Computed values

With PBEsol, we obtain for AlGaN₂ (space group Cm) a V/N of 10.9 Å³ per atom.

Calculations on Ag2Al (space group Pmmn) (-1% biaxial strain in the (001) plane) with MS2 yield a density of states within about 0.2 eV of the Fermi energy of 0.310 states/eV per atom.

With rMS-RPBEl, we obtain for AlPbTe3 (space group P-31m) a density of states within about 0.2 eV of the Fermi energy of 0.599 states/eV per atom.

With PET-OMat-S (machine-learned potential), we obtain for Ti₂ZrAl₄O₁₂ (space group R3̄) (-3% uniaxial deformation along [112̄0]) a V/N of 9.9 Å³ per atom.

With vdW-DF, we obtain for Hf₂Si₃N₅ (space group I4/mmm) (remark: doubtful: it includes the strain energy of another functional's geometry) an E_f of -0.58 eV atom⁻¹.

Calculations on NiB₂SiO₆ (space group R3̄) with CHGNet 0.3.0 (machine-learned potential) (remark: without LO-TO splitting) yield a top zone-centre optical mode of 1117 cm^-1.

Calculations on Cd4MgZnSe4Te2 (space group Pmm2) (at 3 GPa) with HSE06 yield a computed minimum vertical band gap of 1.710 eV.

Calculations on InScS₂ (space group R3̄m) with r2SCAN yield a θD from elastic constants of 313.8 K.

With MACE-MPA-0 (machine-learned potential), we obtain for InNiCo₂ (space group P4/mmm) (remark: doubtful: it relaxed to a cell whose proportions differ from the given one's by over 8%) an E_f of 0.16 eV atom⁻¹.

Calculations on Sn₂Nb₅V (space group P4̄m2) with TM (remark: doubtful: it includes the strain energy of another functional's geometry) yield an E_f of -0.26 eV atom⁻¹.

Calculations on hexagonal VB₂ (under biaxial strain of -0.8% in the (0001) plane) with r2SCAN yield a density of states within about 0.2 eV of the Fermi energy of 0.381 states/eV per atom, an average Fermi velocity of 5.116 10⁵ m/s, a strain energy Es of 2.476 meV/atom and an average of the two in-plane principal stresses (tension taken as positive) of -6.425 GPa.

Calculations on Bi₃SbSeTe₅ (space group R3m) (under biaxial strain of +1% in the (0001) plane) with HSE06+D3 yield a relative change in the (0001) interplanar spacing of -1.123 %.

Calculations on Ru₃Ta₂ (space group C2/m) with MACE-MPA-0 (machine-learned potential) yield a V/N of 15.5 Å³ per atom.

Calculations on Sr2MgSe3 (space group P-3m1) with r2SCAN yield an E_f of -2.01 eV atom⁻¹.

Calculations on Zr₃Sr₄O₁₀ (space group I4/mmm) (+1% uniaxial deformation along [100]) with HSE06 yield a V/N of 14.8 Å³ per atom.

With SevenNet-l3i5 (machine-learned potential), we obtain for Sn₃Pd₂ (space group P6₃/mmc) a lowest optical-branch frequency at the BZ center (negative for an imaginary mode) of 26.92 cm^-1.

With rVV10, we obtain for GaAlSe₂ (space group Cm) a direction-averaged hole mass mh (harmonic mean) of 0.244 m_e.

Calculations on Mg2HgZnTe4 (space group Cm) with DSH yield a computed band gap Eg of 2.06 eV.

With TASK, we obtain for O3-ScNaO₂ (space group R3̄m) (sheared by +6.75% between the [0001] and [11̄00] axes) a computed minimum vertical band gap of 5.952 eV.

With HSE06, we obtain for PbPd₂Sc₂ (space group P4/mbm) (under biaxial strain of -3% in the (110) plane) a V/N of 18.9 Å³ per atom.

With rVV10, we obtain for CGa4I6O (space group R3m) (at 1 GPa) a V/N of 33.2 Å³ per atom.

Calculations on Tl₄HgP₄Te (space group R3m) with MACE-MPA-0 (machine-learned potential) yield a V/N of 29.4 Å³ per atom.

Calculations on Hf4N3 (space group R-3m) with PET-MAD-S 1.6 (machine-learned potential) yield a lowest optical-branch frequency at the BZ center (negative for an imaginary mode) of 81.97 cm^-1.

With PBE, we obtain for Co₃Mn₉Tm₂As₇ (space group Pm) a lattice parameter along the a axis of 9.620 Å, a b-axis lattice constant of 3.753 Å, a unit-cell parameter c of 9.634 Å and a conventional-cell β of 119.6 °.